Simulation summary

According to optB88-vdW//r2SCAN+rVV10, the reaction AlEt3 → AlEt2* + Et* (AlEt3 = triethylaluminium) at a full inhibitor layer of (dimethylamino)trimethylsilane (bound by SiMe3(NMe2) → SiC5H14N* + ½ H2; 1.9 per nm²) on clean (0001) surface of ruthenium (surface cell area 1.57 nm²) (remark: not checked against measurements; the inhibitors move aside, over an unknown barrier) has a reaction energy from the separated reactants to the adsorbed products of -1.17 eV.

According to RPBE//rev-vdW-DF2, the reaction Ta(Cp)* → Ta(cyclo[CCHCHCHCH])* + H* on Si-terminated TaSi2(10-12) (remark: this method puts whole depositions too far uphill) has a reaction energy at infinite separation of the adsorbed species of 0.42 eV.

According to RPBE//rev-vdW-DF2, the reaction WOCl4* + Zn* → WOCl3* + ZnCl* on the W(110) surface (remark: this method puts whole depositions too far uphill) has a reaction energy at infinite separation of the adsorbed species of -0.98 eV.

According to rev-vdW-DF2//r2SCAN+rVV10, the reaction Ru(PhEt)(Et-chd·H)* + H2 → Ru(Et-chd·H)(H2)* + PhEt on a-SiO2 with 4.1 OH groups per nm² after chemisorption of Ru(PhEt)(Et-chd) at a surface O-H site to form O-Ru(PhEt)(Et-chd·H)* (surface cell area 1.45 nm²) (remark: not checked against measurements; one patch of a glass that a learned potential made; the precursor's own reaction is doubtful; the slab has a lower form) has a reaction energy to the fully separated products, referenced to the separated reactants of 1.39 eV.

At the r2SCAN+rVV10//rev-vdW-DF2 level, dissociation of adsorbed TaCl2 into TaCl* and Cl* on Al-terminated Al3Ta(110) (remark: this method puts whole depositions too far uphill) shows a reaction energy at infinite separation of the adsorbed species of 0.37 eV.

According to r2SCAN+rVV10//rev-vdW-DF2, decomposition of adsorbed CHCHCHCHCHCHCC to adsorbed CHCHCHCC and adsorbed CHCHCH on the Cu(111) surface (remark: not checked against measurements) has a reaction energy at infinite separation of the adsorbed species of 1.20 eV.

According to RPBE//rev-vdW-DF2, dissociation of adsorbed CH3C(CH3)NCHC into CH3C(CH2)NCHC* and H* on Si-terminated NiSi2(111) (remark: not checked against measurements) has a reaction energy at infinite separation of the adsorbed species of 0.20 eV.

At the RPBE//rev-vdW-DF2 level, the reaction AlH2(acac)* → AlH2* + acac* on Al/Sc-terminated Al3Sc(111) (acac: acetylacetonate) (remark: this method puts whole depositions too far uphill) shows a reaction energy at infinite separation of the adsorbed species of -0.49 eV.

According to rev-vdW-DF2, the bond scission of adsorbed Ti(CH3)2Cl2 that gives Ti(CH3)Cl2* and CH3* on the Al-terminated (110) surface of Al3Ti (remark: this method puts whole depositions too far uphill) has a reaction energy at infinite separation of the adsorbed species of 0.32 eV.

According to RPBE//r2SCAN+rVV10, the etch step *MoO + *O → MoO2(g) (the Mo is an adatom, and takes O from the terrace) on Mo(110) with 3.6 O per nm² on its terrace (1.12 nm² cell) (remark: not checked against measurements; the open-shell product is less sure) has a reaction energy to the separated products of 4.59 eV and a product desorption energy of 4.71 eV.

According to optB88-vdW//rev-vdW-DF2, H loss from Ta(NH2)I* to give Ta(NH)I* and H* on the N-terminated (10-11) facet of epsilon-TaN (remark: this method puts whole depositions too far uphill) has a reaction energy at infinite separation of the adsorbed species of -1.07 eV.

At the rev-vdW-DF2 level, the reaction Rh(CH2CHCH2)(CO)2* + O* → Rh(CO)2* + CH2CHCH2O* on the Rh(111) surface (remark: this method puts whole depositions too far uphill) shows a reaction energy at infinite separation of the adsorbed species of 0.55 eV.

According to optB88-vdW//r2SCAN+rVV10, the reaction O-H* + MoCl5 → O-MoCl4* + HCl at a full inhibitor layer of 3-hexyne (bound by hexyne + H* → C6H11*; 2.7 per nm²), less one molecule per cell, on OH-terminated a-MoO3 (4.1 OH/nm²) as a model for molybdenum native oxide (surface cell area 1.46 nm²) (remark: not checked against measurements; one patch of a glass that a learned potential made) has a reaction energy to the fully separated products, referenced to the separated reactants of -0.05 eV.

At the r2SCAN+rVV10 level, the reaction MoCl5 → MoCl4* + Cl* at a full inhibitor layer of butylamine (bound by BuNH2 → C4H10N* + ½ H2; 5.6 per nm²) on bare (100) face of TiN (surface cell area 1.78 nm²) (remark: not checked against measurements; a product has no bond to the surface, and might desorb) shows a reaction energy from the separated reactants to the adsorbed products of -1.97 eV.

According to rev-vdW-DF2, the reaction CHCHCHCHCHO* → CCHCHCHCHO* + H* on Ni(111) (remark: not checked against measurements) has a reaction energy at infinite separation of the adsorbed species of -0.03 eV.

According to HSE06-D3(BJ)//r2SCAN+rVV10, the etch step *AlCl2 + Cl2(g) → *AlCl2-Cl + Cl (on 1 Al and 1 N) (Cl2 splitting its Cl-Cl bond; once the site has reacted with 2 Cl2) on AlN (10-10) surface, no adsorbates (0.93 nm² supercell) (remark: not checked against measurements; other bonds change too; the product is barely a minimum; the product isn't quite the equation's) has a reaction energy ΔE_r from the isolated reactants to the product of -3.23 eV.

According to r2SCAN+rVV10, the reaction Si-H + H2 → Si-H + H2 of one molecule with one Si-H bond in hydrogenated a-SiC containing 42 atom % H (Si40C44H60 supercell) (mean from a sample of 3 typical bonds) (remark: this method missed its lab check on reaction energies; the glass is a bond-switching model; an exchange, so it measures only a rearrangement of the glass) has a reaction energy E_rxn (w.r.t. the isolated molecule and bare glass, by-product outgassed, negative if downhill) of 0.00 eV.

According to optB88-vdW//rev-vdW-DF2, the reaction CCHC* → CHC* + C* on Ir(111) (remark: not checked against measurements) has a reaction energy at infinite separation of the adsorbed species of 0.11 eV.

According to rev-vdW-DF2, dissociation of adsorbed SiCl3CH3 into SiCl2CH3* and Cl* on Si-terminated NbSi2(10-12) (remark: not checked against measurements) has a reaction energy at infinite separation of the adsorbed species of -0.92 eV.

At the RPBE//rev-vdW-DF2 level, the reaction AlH(N(CH3)2)* → Al(N(CH3)2)* + H* on Al-terminated γ-TiAl(110) (remark: this method puts whole depositions too far uphill) shows a reaction energy at infinite separation of the adsorbed species of 0.01 eV.

At the PBE0-D3(BJ) on r2SCAN+rVV10 geometries level, the reaction B-O + H2O → B-OH + H-O of one molecule with one B-O bond in Si28B6P4O75 glass (a borophosphosilicate with Si, B and P in the atomic proportions 14:3:2) (one typical scissile bond of 1.35 Å, first coordination shell of the attacked B: 3 O, of the leaving O: 1 B and 1 Si subtending 142°) (remark: the same calculation in r2SCAN+rVV10 missed its lab check on reaction energies; the glass is a bond-switching model) shows an energy change on reaction, starting from the free gas and the gas-free glass (negative when favoured) of -0.12 eV.

At the r2SCAN+rVV10 level, the reaction [C2H2N3]* + HfCp(NMe2)3 → NMe2* + [C2H2N3]Hf(C5H5)(NMe2)2 (HfCp(NMe2)3 = (cyclopentadienyl)tris(dimethylamido)hafnium) at a full inhibitor layer of 1,2,4-triazole (bound by triazole + NH2* → C2H2N3* + NH3; 3.4 per nm²) on amorphous Si3N4 with 4.3 NH2 and 4.3 NH per nm² (1.16 nm² cell) (remark: not checked against measurements; its edge-sharing tetrahedra may be unusually reactive; one patch of a glass that a learned potential made; the separated products may be too high; the slab has a lower form) shows a reaction energy to the fully separated products, referenced to the separated reactants of -0.89 eV.

According to r2SCAN+rVV10, the reaction Si(nPr)(OMe)3 → C6H15O3Si* + H* (by C-H scission; Si(nPr)(OMe)3 = trimethoxy(propyl)silane) on clean (111) surface of platinum (surface cell area 1.07 nm²) (remark: not checked against measurements; its electronic state is in doubt) has a reaction energy before product desorption, relative to the separated reactants, with the surface annealed of -1.65 eV.

At the RPBE//rev-vdW-DF2 level, *SiClI → *SiI + *Cl on C54-TiSi2(111) (Si-terminated) (remark: not checked against measurements) shows a reaction energy at infinite separation of the adsorbed species of 0.17 eV.